crystal & space group & case & method & remark & result \\
\hline
sinoite (disilicon dinitride oxide) & - & Co hopping between interstitial positions, path: the lowest for long-range travel along one line, charge 0 & r2SCAN meta-GGA & not checked against measurements & migration barrier 0.64 eV \\
dinickel silicide (Ni$_2$Si) & Pnma, no. 62 & Ru diffusion by exchange with a vacancy, on Ni's site, paired with a vacancy of Ni, axes b < a < c & PBEsol on r²SCAN geometries & not checked against measurements; activation energies built on it missed their lab check & migration barrier (along [010]) 1.51 eV; upper bound on the migration barrier (within the (100) plane) 2.24 eV; upper bound on the migration barrier (in all three dimensions) 2.73 eV; top of the highest hop in which the guest moves (above the lowest guest-vacancy pair) 1.51 eV \\
pentatitanium trisilicide (Ti$_5$Si$_3$) & P6$_3$/mcm, no. 193 & Zr diffusion by exchange with a vacancy, on Ti's site, paired with a vacancy of Ti & r2SCAN meta-GGA & not checked against measurements; a structure wasn't relaxed in its final electronic state; activation energies built on it missed their lab check & migration barrier (along [001]) 2.94 eV; upper bound on the migration barrier (in all three dimensions) 3.88 eV; top of the highest hop in which the guest moves (above the lowest guest-vacancy pair) 2.74 eV \\
tantalum diboride (TaB$_2$) & P6/mmm, no. 191 & Nb hopping between interstitial positions & PBEsol on r²SCAN geometries & not checked against measurements & migration barrier (within the (001) plane) 1.16 eV; upper bound on the migration barrier (in all three dimensions) 1.98 eV; solution energy at the highest saddle (against bulk Nb) 12.66 eV; energy of the true interstitial above the lowest form, where it takes a host atom's site 0.08 eV; migration barrier as a true interstitial, never resting on a host atom's site 1.90 eV \\